Simulation summary

Crystal	Space group	Case	Method	DOS within ~0.4 eV of E_F [states/eV per atom]	Spin polarization around the Fermi energy [%]	Maximum site-projected spin moment [μ_B]
tetragonal AuCrPt₆	#123	Ga atom occupying an Au lattice site, 1 in 4	DFT-r2SCAN	0.997	28.40	2.984